DFT results

MoGe2 (space group Pnma), at a temperature of 300 K; DFT (r2SCAN); median mean free path Λ of thermal energy carriers 47 nm; median group velocity of heat-carrying phonons 3.4 km/s; median relaxation time τ of the heat carriers 13 ps
NiSiF6 (space group R-3), at 600 K; r2SCAN+U; median mean free path Λ of thermal energy carriers 16 nm; median group velocity of heat-carrying phonons 3.6 km/s; median relaxation time τ of the heat carriers 3.9 ps